Task: estimate the rev-vdW-DF2 result for an ordered monolayer of the phosphonic acid C12H27O3P (R-PO(OH)2 → RPO3H* + H*, R = dodecyl, H* on a surface anion) on bare AlN(10-10) (4.32 molecules per nm², 2 per cell) (remark: this kind of calculation missed its lab check; such tilts were far too large; protons moved, so the layer isn't quite the equation's product; the molecules pull a cation off the surface, and may etch it).
Answer: tail tilt ⟨θ⟩ from the surface normal 39.5 °

Q: What does rev-vdW-DF2 give for an ordered monolayer of the phosphonic acid C18H39O3P (R-PO(OH)2 → RPO3H* + ½ H2, R = octadecyl) on unmodified tungsten (110) (4.04 molecules per nm², 2 per cell) (remark: this kind of calculation missed its lab check; such tilts were far too large)?
A: The tail tilt ⟨θ⟩ from the surface normal is 44.5 °.

Task: estimate the rev-vdW-DF2 result for an ordered monolayer of the phosphonic acid C6H7O3P (R-PO(OH)2 → RPO3H* + ½ H2, R = phenyl) on unmodified iridium (111) (4.49 molecules per nm², 2 per cell) (remark: this kind of calculation missed its lab check; such tilts were far too large).
Answer: tail tilt ⟨θ⟩ from the surface normal 18.5 °

Task: estimate the rev-vdW-DF2 result for an ordered monolayer of the amine C18H39N (R-NH2 → RNH2*, R = octadecyl) on unmodified rhenium (0001) (4.36 molecules per nm², 2 per cell) (remark: this kind of calculation missed its lab check; such tilts were far too large).
Answer: tail tilt ⟨θ⟩ from the surface normal 40 °

Task: estimate the rev-vdW-DF2 result for an ordered monolayer of the amine C10H6F17N (R-NH2 → RNH2*, R = 1H,1H,2H,2H-perfluorodecyl) on clean (100) facet of MgO (3.25 molecules per nm², 2 per cell) (remark: this kind of calculation missed its lab check; such tilts were far too large).
Answer: tail tilt ⟨θ⟩ from the surface normal 29.5 °

Q: What does rev-vdW-DF2 give for an ordered monolayer of the sulfonic acid C8H18O3S (R-SO3H → RSO3* + H*, R = octyl, H* on a surface anion) on clean (110) facet of RuO$_2$ (3.4 molecules per nm², 2 per cell) (remark: this kind of calculation missed its lab check; r2SCAN+rVV10's magnetism here may be an artefact; such tilts were far too large; without spin, though the layer may be magnetic)?
A: The tail tilt ⟨θ⟩ from the surface normal is 53.5 °.

Q: What does rev-vdW-DF2 give for an ordered monolayer of the thiol C11H25NS (R-SH → RS* + ½ H2, R = 11-aminoundecyl) on clean (100) facet of TiN (4.48 molecules per nm², 2 per cell) (remark: this kind of calculation missed its lab check; such tilts were far too large)?
A: The tail tilt ⟨θ⟩ from the surface normal is 37 °.

Q: What does rev-vdW-DF2 give for an ordered monolayer of the thiol C12H10S (R-SH → RS* + ½ H2, R = biphenyl-4-yl) on clean (110) facet of NiAl (3.46 molecules per nm², 2 per cell) (remark: this kind of calculation missed its lab check; such tilts were far too large)?
A: The tail tilt ⟨θ⟩ from the surface normal is 44.5 °.

Q: What does rev-vdW-DF2 give for an ordered monolayer of the amine C12H27N (R-NH2 → RNH2*, R = dodecyl) on bare θ-TaN(0001), Ta termination (3.84 molecules per nm², 2 per cell) (remark: this kind of calculation missed its lab check; such tilts were far too large)?
A: The tail tilt ⟨θ⟩ from the surface normal is 49 °.

Task: estimate the rev-vdW-DF2 result for an ordered monolayer of the phosphonic acid C11H26NO3P (R-PO(OH)2 → RPO3H* + ½ H2, R = 11-aminoundecyl) on unmodified tantalum (110) (3.72 molecules per nm², 2 per cell) (remark: this kind of calculation missed its lab check; such tilts were far too large).
Answer: tail tilt ⟨θ⟩ from the surface normal 49 °

Task: estimate the rev-vdW-DF2 result for an ordered monolayer of the thiol C6H6S (R-SH → RS* + ½ H2, R = phenyl) on unmodified niobium (110) (3.72 molecules per nm², 2 per cell) (remark: this kind of calculation missed its lab check; such tilts were far too large; a ring has leant over, and binds through its carbons).
Answer: tail tilt ⟨θ⟩ from the surface normal 51 °

Task: estimate the rev-vdW-DF2 result for an ordered monolayer of the amine C8H19N (R-NH2 → RNH2*, R = octyl) on bare WC(0001), ending in W (3.9 molecules per nm², 2 per cell) (remark: this kind of calculation missed its lab check; such tilts were far too large).
Answer: tail tilt ⟨θ⟩ from the surface normal 49 °